Task: estimate the GGA-PBEsol result for magnesium indium aluminum oxide (MgInAlO$_{4}$) [Imma].
Answer: calculated E$_{g}$ (direct) 2.633 eV

Task: estimate the HSE06@PBE result for hafnium tin oxide (HfSn$_{3}$O$_{8}$) [C2/m] ((001)-plane biaxial strain: +2.4%).
Answer: calculated E$_{g}$ (direct) 3.469 eV